DFT results

We ran r2SCAN meta-GGA on the Cu_Ti defect in rock salt titanium carbide in Fm3̄m (1 in 16) and found that its density of electronic states g(E) within roughly 0.4 eV on either side of the Fermi level is 0.196 states/eV per atom. When the Bᵢ× defect in CuSiY in Pmmm (24-atom cell) is calculated with DFT-LDA, the density of electronic states g(E) within roughly 0.4 eV on either side of the Fermi level is 0.483 states/eV per atom. When the Nb_Zr defect in HfSi₈TiZr₂ in Amm2 (1 in 8) is calculated with r2SCAN meta-GGA, the density of electronic states g(E) within roughly 0.4 eV on either side of the Fermi level is 0.282 states/eV per atom. When the Cu_Au defect in Au₂GaZr in Fm3̄m (1 in 16) is calculated with HSE06 hybrid DFT, the density of electronic states g(E) within roughly 0.4 eV on either side of the Fermi level is 0.267 states/eV per atom. We ran DFT-LDA on B₆C₃LaPu₂ in R3̄m (remark: not the ground state) and found that its density of electronic states g(E) within roughly 0.4 eV on either side of the Fermi level is 0.988 states/eV per atom, its spin polarization near the Fermi level is 70.29 % and its largest local spin magnetic moment μ_spin is 4.530 μB. When the Bi_Sb defect in Cu₃SbTe₄ in Pmn2₁ (1 in 4) is calculated with HSE06 hybrid DFT, the density of electronic states g(E) within roughly 0.4 eV on either side of the Fermi level is 0.274 states/eV per atom. When MgTe₅Y₄ in I4/m is calculated with r2SCAN meta-GGA, the density of electronic states g(E) within roughly 0.4 eV on either side of the Fermi level is 0.569 states/eV per atom. We ran r2SCAN+SOC on the Re_Zr defect in CdI2-type zirconium ditelluride (1 in 9) and found that its density of electronic states g(E) within roughly 0.4 eV on either side of the Fermi level is 0.301 states/eV per atom, its largest local spin magnetic moment μ_spin is 1.860 μB and its maximum on-site orbital magnetic moment (absolute value) is 0.084 μB. When TaNb2WS8 in Pmm2 is calculated with r2SCAN+rVV10, the density of electronic states g(E) within roughly 0.4 eV on either side of the Fermi level is 0.502 states/eV per atom. When a neutral Ge-on-Ni antisite (site 2 of 3) in Ru3Pd2Ni3Ge8 in Pm (32-atom cell) is calculated with r2SCAN+rVV10, the density of electronic states g(E) within roughly 0.4 eV on either side of the Fermi level is 0.352 states/eV per atom. When the V_Mo× defect (site 1 of 2) in Mo₂Se₆Ti in P3m1 (36-atom cell) is calculated with MS1, the density of electronic states g(E) within roughly 0.4 eV on either side of the Fermi level is 0.370 states/eV per atom. When the V_Cr× defect in Cr₃Ta₄ in P6/mmm (28-atom cell) is calculated with MS0, the density of electronic states g(E) within roughly 0.4 eV on either side of the Fermi level is 0.961 states/eV per atom. We ran M11-L on C₂SSeTi₄ in P6̄m2 and found that its density of electronic states g(E) within roughly 0.4 eV on either side of the Fermi level is 0.379 states/eV per atom. When MoPd6Al in P4/mmm is calculated with HSE06 hybrid DFT, the density of electronic states g(E) within roughly 0.4 eV on either side of the Fermi level is 0.312 states/eV per atom, the spin polarization near the Fermi level is 51.45 % and the largest local spin magnetic moment μ_spin is 1.419 μB. When the V_Rh× defect in Al₃FeRh₂ in P4/mmm (24-atom cell) is calculated with WC, the density of electronic states g(E) within roughly 0.4 eV on either side of the Fermi level is 0.543 states/eV per atom. When NbNi₄Rh in F4̄3m is calculated with MS2, the density of electronic states g(E) within roughly 0.4 eV on either side of the Fermi level is 0.979 states/eV per atom. We ran OFR2 on L21 AlFe₂Mn (remark: not the ground state) and found that its density of electronic states g(E) within roughly 0.4 eV on either side of the Fermi level is 0.661 states/eV per atom, its spin polarization near the Fermi level is 70.38 % and its largest local spin magnetic moment μ_spin is 2.197 μB. When the Ti_V defect in CaO₄V₂ in Cmcm (1 in 12) is calculated with r2SCAN+rVV10, the density of electronic states g(E) within roughly 0.4 eV on either side of the Fermi level is 0.353 states/eV per atom, the spin polarization near the Fermi level is 86.34 %, the total spin moment ms of the cell is 22.78 μB and the largest local spin magnetic moment μ_spin is 1.821 μB. When the Pd_Si defect in Mn5Si3-type Si₃Y₅ (1 in 12) is calculated with rMS-RPBEl, the density of electronic states g(E) within roughly 0.4 eV on either side of the Fermi level is 0.666 states/eV per atom. When the V_Al× defect in AlCa₅Zn₂ in Fmmm (32-atom cell) is calculated with r2SCAN meta-GGA, the density of electronic states g(E) within roughly 0.4 eV on either side of the Fermi level is 0.817 states/eV per atom. We ran DFT (PBEsol) on Co₂Pd in I4/mmm and found that its density of electronic states g(E) within roughly 0.4 eV on either side of the Fermi level is 1.023 states/eV per atom, its spin polarization near the Fermi level is -59.07 % and its largest local spin magnetic moment μ_spin is 1.741 μB. When the Sn_Sc defect (15-fold site) in Sc₅Si₃ in P6₃/mcm (1 in 20) is calculated with SG4, the density of electronic states g(E) within roughly 0.4 eV on either side of the Fermi level is 0.668 states/eV per atom. When Sc substituting for Ca in CaMgSb in I4/mmm (1 in 18) is calculated with HSE06 hybrid DFT, the density of electronic states g(E) within roughly 0.4 eV on either side of the Fermi level is 0.160 states/eV per atom. We ran r2SCAN+rVV10 on S₄Sc₅Si in I4/m and found that its density of electronic states g(E) within roughly 0.4 eV on either side of the Fermi level is 0.414 states/eV per atom. When FeIrV₆ in Pm3̄ is calculated with BEEF-vdW, the density of electronic states g(E) within roughly 0.4 eV on either side of the Fermi level is 0.862 states/eV per atom. When the V_Er× defect in ErPd₃S₄ in Pm3̄n (32-atom cell) is calculated with DFT (PBEsol), the density of electronic states g(E) within roughly 0.4 eV on either side of the Fermi level is 0.652 states/eV per atom, the spin polarization near the Fermi level is -76.42 %, the total spin moment ms of the cell is 8.264 μB and the largest local spin magnetic moment μ_spin is 2.626 μB. When a neutral H interstitial in Hf5ZrC6 in P-3m1 (36-atom cell) is calculated with HSE06 hybrid DFT, the density of electronic states g(E) within roughly 0.4 eV on either side of the Fermi level is 0.095 states/eV per atom. When ScTaCr4 in F-43m is calculated with DFT (PBEsol), the density of electronic states g(E) within roughly 0.4 eV on either side of the Fermi level is 0.660 states/eV per atom, the GH is 77.27 GPa, the Young's modulus (Voigt–Reuss–Hill average) is 206.7 GPa, the elastic stiffness c11 is 305.3 GPa, the elastic stiffness c12 is 164.9 GPa and the elastic stiffness c44 is 82.38 GPa. We ran HISS on Pt₂ScZn₃ in P6/mmm and found that its density of electronic states g(E) within roughly 0.4 eV on either side of the Fermi level is 0.389 states/eV per atom. When Si₅Ta₂Zr₄ in C2/m is calculated with HSE06 hybrid DFT, the density of electronic states g(E) within roughly 0.4 eV on either side of the Fermi level is 0.360 states/eV per atom. When a neutral C interstitial in TiV3O6 in R3m (30-atom cell) is calculated with DFT (PBEsol) (remark: doubtful), the density of electronic states g(E) within roughly 0.4 eV on either side of the Fermi level is 0.412 states/eV per atom, the spin polarization near the Fermi level is -31.67 %, the total spin moment ms of the cell is 0.508 μB and the largest local spin magnetic moment μ_spin is 1.155 μB. When the Ni_Au defect in AuCa₂Sr in P4/mmm (1 in 8) is calculated with r2SCAN+rVV10+SOC, the density of electronic states g(E) within roughly 0.4 eV on either side of the Fermi level is 0.824 states/eV per atom.